DFT results

formula	space group	system	functional	remark	Sc 2p BE shift referenced to the mean over Sc sites in the pristine host [eV]
cubic scandium sesquioxide	Ia-3	atom: Sc with 6 O at 2.08 to 2.16 Å	r2SCAN ΔSCF	such values missed their lab check	-0.02